We ran r2SCAN on GaMoSc in Imma and found that its ρ × λ (worst axis) is 20.8 ×10⁻¹⁶ Ω m².
When NbTaTiZr in F$\bar{4}$3m is calculated with r2SCAN, the volume is 19.1 Å^3/atom.
We ran r2SCAN on Ca$_{4}$P$_{7}$Rh$_{8}$ in P2$_{1}$/m and found that its Fermi-level density of states is 0.44 per eV per atom.
When MgS$_{12}$Ti$_{6}$ in C2/m is calculated with r2SCAN, the width of the hyperbolic frequency range is 0.35 eV and the average interband ε₂ between 800 and 2500 nm is 4.2.
When KSb$_{2}$TlZn$_{2}$ in P$\bar{3}$m1 is calculated with r2SCAN+rVV10 shifted to the HSE06 gap, the theoretical excess of the optical onset over the energy gap is 0.45 eV, the lowest photon energy with direct absorption coefficient α$_{dir}$ ≥ 10 μm⁻¹ is 1.73 eV, the direct optical absorption coefficient α at λ = 589 nm is 31 per μm and the ideal solar cell efficiency for a 0.5 μm thick absorber with direct absorption only is 18.3 %.
We ran r2SCAN on CoLa$_{5}$Pb$_{3}$ in P6$_{3}$/mcm and found that its ΔH$_{f}$ is -0.60 eV atom⁻¹.
When OSeYb in P4/nmm is calculated with r2SCAN, the electronic density of states N(E$_{F}$) with SO coupling is 1.34 per eV per atom.
We ran r2SCAN+rVV10 on PaS$_{6}$Sn$_{2}$Tl$_{2}$ in C2/m and found that its 450 nm reflectance is 34 %, its 550 nm reflectance is 25 %, its 633 nm reflectance is 29 % and its 650 nm reflectance is 29 %.
When Ca$_{3}$Pd$_{4}$Zn$_{2}$ in C2/m is calculated with r2SCAN, the Pd 4d electron count per atom (filled states) is 9.6, the E$_{F}$-referenced center of mass of the occupied Pd 4d partial DOS is -3.03 eV, the Zn 3d electron count per atom (filled states) is 10 and the E$_{F}$-referenced center of mass of the occupied Zn 3d partial DOS is -7.30 eV.
When Ga$_{2}$SbTa$_{5}$ in Fmmm is calculated with r2SCAN, the mass density is 14 g cm⁻³.
When GeS2 (amorphous) is measured, the refractive index is 2.1635 (at 532 nm). We ran r2SCAN shifted to the HSE06 gap on GeS$_{2}$ (germanium disulphide) in I$\bar{4}$2d and found that its n$_{⊥c}$ (λ = 589 nm) is 2.48 and its c-axis refractive index at 589 nm is 2.40.
We ran r2SCAN on Al$_{3}$Sr$_{2}$Zn in Pmm2 and found that its ΔH$_{f}$ is -0.25 eV atom⁻¹.
We ran r2SCAN on AlAs (aluminium arsenide) in P4$_{2}$/mnm and found that its effective hole mass parallel to the ab plane is 0.37 m_0 and its m$_{h}$* along c is 1.4 m_0.
We ran r2SCAN on KH2F3 in C2/c and found that its valence-band separation E$_{v1}$ − E$_{v2}$ is 0.00 eV.
We ran r2SCAN+U on Fe$_{3}$Ni$_{2}$O$_{24}$P$_{6}$Ti in R3 and found that its nickel 3d density of states at the Fermi energy per eV per nickel atom is 0.070, its iron 3d density of states at the Fermi energy per eV per iron atom is 0.24, its titanium 3d density of states at the Fermi energy per eV per titanium atom is 0.013, its phosphorus 3p density of states at the Fermi energy per eV per phosphorus atom is 0.004 and its oxygen 2p density of states at the Fermi energy per eV per oxygen atom is 0.34.
When Sr2NiPtO6 in P21/c is calculated with r2SCAN+U, the absolute value of the nuclear quadrupole coupling constant of nickel is 0.382 MHz and the highest ν$_{NQR}$(Ni) is 0.210 MHz.
We ran r2SCAN on Ca4Pd2Ag5 in P2/m and found that its imaginary part of the interband dielectric function at 3 eV is 5.6 and its imaginary part of the interband dielectric function at 5 eV is 3.5.
When MoNb$_{8}$V$_{2}$ in C2/m is calculated with r2SCAN, the ⟨V$_{Bader}$⟩(Nb) is 17.6 Å^3, the ⟨V$_{Bader}$⟩(V) is 13.9 Å^3 and the ⟨V$_{Bader}$⟩(Mo) is 19.3 Å^3.
When Ba$_{6}$H$_{2}$IN$_{3}$ in P$\bar{3}$m1 is calculated with HSE06, the theoretical band gap is 1.96 eV.
We ran r2SCAN on the 99Ru Mössbauer spectrum of Ga$_{4}$LaPdRu$_{2}$ in R$\bar{3}$m and found that its Ru isomer shift relative to Ru metal is -0.51 mm/s, its quadrupolar coupling constant at the Ru nucleus is 0.05 mm/s, its Ru-site V$_{zz}$ is 0.59 ×10²¹ V/m² and its EFG asymmetry parameter η at the Ru site is 0.00.
When Al$_{2}$CaO$_{6}$Ti in C2/c is calculated with r2SCAN, the Al 3p electron count per atom (filled states) is 0.7, the mean energy of the filled aluminum 3p states measured from the valence band edge is -3.33 eV, the Ti 3d electron count per atom (filled states) is 2.1, the mean energy of the filled titanium 3d states measured from the valence band edge is -2.91 eV, the O 2p electron count per atom (filled states) is 5.1 and the mean energy of the filled oxygen 2p states measured from the valence band edge is -2.21 eV.
We ran r2SCAN on In$_{3}$Mg$_{3}$PtRh$_{2}$ in P$\bar{6}$2m and found that its average partial charge on magnesium by Bader partitioning is 1.58 e, its average partial charge on rhodium by Bader partitioning is -1.31 e, its average partial charge on platinum by Bader partitioning is -2.30 e and its average partial charge on indium by Bader partitioning is 0.06 e.
When SrYAu2Ga4 in Amm2 is calculated with r2SCAN, the electronic density of states N(E$_{F}$) with SO coupling is 0.22 per eV per atom.
When Cu$_{5}$H$_{2}$Mn$_{2}$O$_{18}$P$_{4}$ in P$\bar{1}$ is calculated with r2SCAN+U, the ratio of bulk modulus to shear modulus is 2.31, the v$_{l}$ is 6.34 km/s, the shear sound velocity is 3.32 km/s, the mean acoustic wave velocity is 3.71 km/s, the T$_{D}$ is 504 K and the amorphous limit of the lattice thermal conductivity is 1.5 W/m-K.